At the r²SCAN level, Ti5VC6 (titanium vanadium carbide) (No. 12) shows a rigidity modulus of 203 GPa and a Young's modulus of 488 GPa.

According to r2SCAN+rVV10, LiCa2C3H (No. 127) has a rigidity modulus of 46 GPa and a Young's modulus of 115 GPa.